Simulation summary

Na on W's site in free-standing monolayer 2H-WS2 / HSE06 (remark: such sites, shapes and spins missed their lab check) / nearest-neighbour Na–S distance in charge state -1 2.59 angstrom / Bader partial charge on the Na atom, cell charge -1 0.81 e / net spin magnetic moment (q = -2) 1 μB / nearest-neighbour Na–S distance in charge state -2 2.57 angstrom / Bader partial charge on the Na atom, cell charge -2 0.81 e